First-principles data

In the lab, Cs on GaN shows a Schottky barrier for electrons of 0.14 eV (Ga flux and annealed surface, I-V) and a Schottky barrier for holes of 3.2 eV (single crystal, (0001) face, photoemission spectroscopy). r2SCAN+rVV10 with HSE06 band edges gives Im-3m Cs(110) on P63mc GaN(11-20) (remark: this method failed a lab check: a barrier's change between two metals on one substrate) an electron barrier of 0.388 eV and a hole barrier of 2.81 eV.
r2SCAN+rVV10 with HSE06 band edges predicts that a ZnTe(110) [F4̄3m]/SrCN₂(112̄0) [R3̄m] junction has a valence offset (film less substrate) of 1.52 eV and a conduction offset (film less substrate) of -0.853 eV.
r2SCAN+rVV10 gives the Zn₃Mo₂O₉(001) [P2₁/m]/PbSb₂O₆(101̄1) [P3̄1m] interface a work of separation of 1.06 J/m², a shortest distance across of 1.96 Å and an interface dipole of 0.0506 eV.
r2SCAN with HSE06 band edges predicts that Sr on amorphous SiO2 (remark: a learned potential made the glass; doubtful) has a hole barrier of 6.45 eV.
r²SCAN gives the hexagonal Ta₄Ni₄B₃ (112̄1) surface in P6̄m2 (spin polarization neglected) a surface energy of 2.40 J/m2.
r2SCAN+rVV10 with HSE06 band edges gives an Al₄C₃(0001) [R3̄m]/Al₅C₃N(0001) [P6₃/mmc] junction a valence offset (film less substrate) of 0.186 eV and a conduction offset (film less substrate) of 0.0284 eV.
r2SCAN+rVV10 with HSE06 band edges gives Fm-3m CsF(100) on I4/mmm Ba2ZrO4(001) a valence offset (film less substrate) of -2.80 eV and a conduction offset (film less substrate) of -0.0639 eV.
r2SCAN+rVV10 predicts that the ScS(100) [Fm3̄m]/Co(100) [Fm3̄m] interface has a work of separation of 2.01 J/m², a shortest distance across of 2.20 Å and a contact potential of -1.75 eV.
HSE gives tetragonal Th₄SnO₆ in I4/mmm (remark: without spin-orbit coupling) a calculated band gap of 0.00 eV.
a dielectric-dependent hybrid with spin–orbit coupling gives β-Al0.25Ga1.75O3/β-Al1.25Ga0.75O3 on β-AlGaO3(001) (remark: this method failed a lab check: barrier for holes) a hole barrier from the first layer into the second of 0.183 eV.
r2SCAN+rVV10 predicts that the ZrO₂(001) [P4₂/nmc]/TbN(100) [Fm3̄m] interface has a work of separation of 1.51 J/m², a shortest distance across of 2.24 Å and an interface dipole of 1.76 eV.
HSE06 with r2SCAN's spin-orbit shift gives W₀.₂₅Mo₀.₇₅Se₂/PbI₂ bilayer a calculated lower sheet's gap of 2.54 eV and a calculated upper sheet's gap of 1.78 eV.
As measured, SiO2 (amorphous, fused silica) has a band gap of 9.0 eV (298 K). DD-r2SCANH gives cubic silica (SiO₂) in Fd3̄m a calculated band gap of 10.46 eV.
r2SCAN+rVV10 with HSE06 band edges predicts that Ir(100) [Fm3̄m] on top of BaZrO₃(100) [Pm3̄m] (remark: this method failed a lab check: a barrier's change between two metals on one substrate) has an electron barrier of 1.27 eV and a hole barrier of 3.41 eV.
r2SCAN+rVV10 gives the BiF₃(010) [Pnma]/BaAl₂Te₄(100) [P4/nbm] interface a work of separation of 0.449 J/m², a shortest distance across of 2.53 Å and an interface dipole of 0.213 eV.
r2SCAN+rVV10 with HSE06 band edges predicts that a CaF₂(111) [Fm3̄m]/BAs(111)A [F4̄3m] junction, lattice match 3 has a valence offset (film less substrate) of -6.07 eV and a conduction offset (film less substrate) of 1.67 eV.